Computed values

gas-phase reaction Ga(iPr)Cl2 → GaHCl2 + propene; CCSD(T)//PBE0-D3(BJ) (remark: the same calculation in ωB97M-V missed its lab check); enthalpy of activation, ΔH‡, at T = 298 K for one step 194.5 kJ mol⁻¹
the gas-phase silylation MoO2Br2 + SiH2Cl2 → MoO2(SiHCl2)Br + HBr; r²SCAN-D4//ωB97X-D3(BJ) (remark: not checked against measurements); activation enthalpy at 298 K relative to the separated reactants on the singlet surface 158.1 kJ mol⁻¹
the gas-phase silylation Ga(CH3)3 + SiH2Cl2 → Ga(SiHCl2)(CH3)2 + CH4; CCSD(T)//ωB97X-D3(BJ) (remark: not checked against measurements; its basis overbinds saddles with such heavy atoms, so the barrier is probably too low); activation enthalpy at 298 K relative to the separated reactants on the singlet surface 138.2 kJ mol⁻¹
gas-phase reaction Mo(OMe)5 → MoH(OMe)4 + HCHO; CCSD(T)//PBE0-D3(BJ) (remark: not checked against measurements; the saddle lies below the separated products); enthalpy of activation, ΔH‡, at T = 298 K for one step 183.4 kJ mol⁻¹
the gas-phase insertion SiH2Cl2 + SiCl2 → SiH2ClSiCl3; PBE0-D3(BJ)//ωB97X-D3(BJ) (remark: the same calculation in ωB97M-V missed its lab check on activation energies); activation enthalpy at 298 K relative to the separated reactants on the singlet surface 18.1 kJ mol⁻¹
gas-phase reaction PH2(vinyl) → PH + C2H4; ωB97M-V//PBE0-D3(BJ) (remark: not checked against measurements; spin-contaminated; the products need a change of spin); enthalpy of activation, ΔH‡, at T = 298 K for one step 221.2 kJ mol⁻¹; Gibbs free energy of activation at 298 K and 1 bar (one step) 221 kJ mol⁻¹; Gibbs free energy of activation at 500 K and 1 bar (one step) 220 kJ mol⁻¹; Gibbs free energy of activation at 700 K and 1 bar (one step) 220 kJ mol⁻¹
gas-phase reaction SiCl3(NEt2) → SiCl3(NHEt) + C2H4; ωB97M(2)//PBE0-D3(BJ) (remark: not checked against measurements); enthalpy of activation, ΔH‡, at T = 298 K for one step 308.5 kJ mol⁻¹
gas-phase reaction GaMe2(nBu) → GaHMe2 + C4H8, C4H8: 1-butene; ωB97M(2)//PBE0-D3(BJ) (remark: the same calculation in ωB97M-V missed its lab check); enthalpy of activation, ΔH‡, at T = 298 K for one step 137.3 kJ mol⁻¹
gas-phase reaction Rh(MeCp)(chd) → Rh(cyclo[CH2CHCHCHCHCH]) + MeCpH, MeCpH: 1-methylcyclopentadiene, chd: 1,3-cyclohexadiene; r²SCAN+rVV10//PBE0-D3(BJ) (remark: the same calculation in ωB97M-V missed its lab check on main-group barriers; the saddle lies below the separated products); ΔH‡ at 298 K for one step 263.6 kJ mol⁻¹
gas-phase reaction PH2(NEtMe) → PH2(NHMe) + C2H4; PBE0-D3(BJ) (remark: not checked against measurements); enthalpy of activation, ΔH‡, at T = 298 K for one step 279.8 kJ mol⁻¹; S_TS − S_reactants at 298 K and 1 bar, single step -3 J/(mol K)
the gas-phase reaction Nb(NtBu)(NMe2)3 → Nb(NtBu)H(NMe2)2 + MeN=CH2; ωB97M-V//PBE0-D3(BJ) (remark: not checked against measurements; the saddle lies below the separated products); enthalpy of activation, ΔH‡, at T = 298 K for one step 175.3 kJ mol⁻¹; Gibbs free energy of activation at 298 K and 1 bar (one step) 177 kJ mol⁻¹; Gibbs free energy of activation at 500 K and 1 bar (one step) 176 kJ mol⁻¹; Gibbs free energy of activation at 700 K and 1 bar (one step) 176 kJ mol⁻¹
gas-phase reaction GeBr4 + NH3 → GeBr3(NH2) + HBr; r²SCAN-D4//PBE0-D3(BJ) (remark: not checked against measurements; the barrier from the reactants' complex may be much higher); ΔH‡ (298 K), one step, relative to separated reactants 59.3 kJ mol⁻¹
the gas-phase addition MoO2(acac)2 + H2 → Mo(acac)2(OH)2, acac: acetylacetonate; PBE0-D3(BJ)//ωB97X-D3(BJ) (remark: not checked against measurements); activation enthalpy at 298 K relative to the separated reactants on the singlet surface 161.1 kJ mol⁻¹
gas-phase reaction CoCp2 + NH3 → CoCp(NH2) + CpH; CCSD(T)//PBE0-D3(BJ) (remark: not checked against measurements; the saddle lies below the separated products; a ground state's spin is unsure; a large T1 diagnostic; the products need a change of spin; the barrier from the reactants' complex may be much higher); ΔH‡ (298 K), one step, relative to separated reactants 157.3 kJ mol⁻¹
gas-phase ligand exchange Ni(CH2CHCH2)Cp + SiH3N(CH3)2 → Ni(N(CH3)2)Cp + SiH3CH2CHCH2; ωB97M-V//ωB97X-D3(BJ) (remark: not checked against measurements); enthalpic barrier at 298 K from infinitely separated reactants along the triplet reaction path 106.5 kJ mol⁻¹
gas-phase reaction GeMe3(NHtBu) → GeMe3(NH2) + Me2C=CH2; r²SCAN-D4//PBE0-D3(BJ) (remark: not checked against measurements); enthalpy of activation, ΔH‡, at T = 298 K for one step 261.9 kJ mol⁻¹
gas-phase reaction SiI3OCH3 → SiIOCH3 + I2; r²SCAN-D4//PBE0-D3(BJ) (remark: the same calculation in ωB97M-V missed its lab check on main-group barriers; the saddle lies below the separated products; the program warned about an electronic state); ΔH‡ at 298 K for one step 265.1 kJ mol⁻¹
gas-phase reaction Ti(iPr)4 → TiH(iPr)3 + propene; PBE0-D3(BJ) (remark: not checked against measurements; the saddle lies below the separated products); enthalpy of activation, ΔH‡, at T = 298 K for one step 122.5 kJ mol⁻¹; S_TS − S_reactants at 298 K and 1 bar, single step -14 J/(mol K)
gas-phase reaction VO(OiPr)3 + H2O → VO(OH)(OiPr)2 + iPrOH; PBE0-D3(BJ) (remark: not checked against measurements; the barrier from the reactants' complex may be much higher); ΔH‡ (298 K), one step, relative to separated reactants 45.3 kJ mol⁻¹; entropy of the transition state relative to the separated reactants at 298 K and 1 bar, single step -142 J/(mol K)
gas-phase reaction GaMe2Cl + H2O → GaMeCl(OH) + CH4; ωB97M-V//PBE0-D3(BJ) (remark: not checked against measurements; the barrier from the reactants' complex may be much higher); ΔH‡ (298 K), one step, relative to separated reactants 60.4 kJ mol⁻¹; ΔG‡ (298 K, 1 bar), one step, relative to separated reactants 105 kJ mol⁻¹; ΔG‡ (500 K, 1 bar), one step, relative to separated reactants 135 kJ mol⁻¹; ΔG‡ (700 K, 1 bar), one step, relative to separated reactants 165 kJ mol⁻¹
gas-phase proton-transfer reaction TiF4 + N2H4 → Ti(NH2NH)F3 + HF; ωB97M-V//ωB97X-D3(BJ) (remark: this method missed its lab check on activation energies; the saddle lies below the separated products); activation enthalpy at 298 K relative to the separated reactants on the singlet surface 31.9 kJ mol⁻¹
the gas-phase ligand exchange NbCl5 + SiH2I2 → NbCl4I + SiH2ClI; ωB97M-V//ωB97X-D3(BJ) (remark: not checked against measurements); activation enthalpy at 298 K relative to the separated reactants on the singlet surface 65.9 kJ mol⁻¹
gas-phase reaction MoCp(allyl)(CO)2 + NH3 → Mo(allyl)(NH2)(CO)2 + CpH; CCSD(T)//PBE0-D3(BJ) (remark: not checked against measurements; the barrier from the reactants' complex may be much higher); ΔH‡ (298 K), one step, relative to separated reactants 223.0 kJ mol⁻¹
gas-phase reaction Pt(MeCp)Me3 + H2 → PtHMe3 + MeCpH; ωB97M-V//PBE0-D3(BJ) (remark: not checked against measurements; oxidative addition wasn't searched); ΔH‡ (298 K), one step, relative to separated reactants 170.4 kJ mol⁻¹; ΔG‡ (298 K, 1 bar), one step, relative to separated reactants 204 kJ mol⁻¹; ΔG‡ (500 K, 1 bar), one step, relative to separated reactants 229 kJ mol⁻¹; ΔG‡ (700 K, 1 bar), one step, relative to separated reactants 255 kJ mol⁻¹
gas-phase reaction Al(N(CH3)2)2(CH3O) → AlH(N(CH3)2)(CH3O) + CH3NCH2; RPBE//PBE0-D3(BJ) (remark: the same calculation in ωB97M-V missed its lab check on main-group barriers); ΔH‡ at 298 K for one step 154.2 kJ mol⁻¹
gas-phase reaction TeEt2 → TeHEt + C2H4; PBE0-D3(BJ) (remark: not checked against measurements); enthalpy of activation, ΔH‡, at T = 298 K for one step 231.9 kJ mol⁻¹; S_TS − S_reactants at 298 K and 1 bar, single step 10 J/(mol K)
gas-phase reaction InMe2(dmp) + HF → InMeF(dmp) + CH4, dmp: 3-dimethylaminopropyl; ωB97M-V//PBE0-D3(BJ) (remark: not checked against measurements; the barrier from the reactants' complex may be much higher); ΔH‡ (298 K), one step, relative to separated reactants 15.5 kJ mol⁻¹; ΔG‡ (298 K, 1 bar), one step, relative to separated reactants 59 kJ mol⁻¹; ΔG‡ (500 K, 1 bar), one step, relative to separated reactants 90 kJ mol⁻¹; ΔG‡ (700 K, 1 bar), one step, relative to separated reactants 120 kJ mol⁻¹
the gas-phase reaction Mo(OMe)6 + NH3 → Mo(NH2)(OMe)5 + MeOH; PBE0-D3(BJ) (remark: not checked against measurements; the barrier from the reactants' complex may be much higher); ΔH‡ (298 K), one step, relative to separated reactants 78.7 kJ mol⁻¹; entropy of the transition state relative to the separated reactants at 298 K and 1 bar, single step -184 J/(mol K)
gas-phase silyl group transfer between TiF4 and SiH2Cl2 producing Ti(SiHCl2)F3 and HF; r²SCAN-D4//ωB97X-D3(BJ) (remark: not checked against measurements; the saddle lies below the separated products); activation enthalpy at 298 K relative to the separated reactants on the singlet surface 197.6 kJ mol⁻¹
gas-phase proton-transfer reaction BCl3 + HN(CH3)2 → BCl2N(CH3)2 + HCl; r²SCAN-D4//ωB97X-D3(BJ) (remark: the same calculation in ωB97M-V missed its lab check on activation energies); activation enthalpy at 298 K relative to the separated reactants on the singlet surface -18.0 kJ mol⁻¹
the gas-phase reaction MoOF4 + SiH(OSiH3)3 → MoH(O)F3 + SiF(OSiH3)3, second reactant: a molecular model of a hydride; surface modeled: silica; r²SCAN-D4//ωB97X-D3(BJ) (ωB97X-V for some structures) (remark: not checked against measurements; part of the path wasn't followed, so the barrier may be higher); activation enthalpy at 298 K relative to the separated reactants on the singlet surface 56.2 kJ mol⁻¹
gas-phase reaction InMe2(NHEt) → InHMe2 + HN=CHMe; CCSD(T)//PBE0-D3(BJ) (remark: not checked against measurements); enthalpy of activation, ΔH‡, at T = 298 K for one step 130.0 kJ mol⁻¹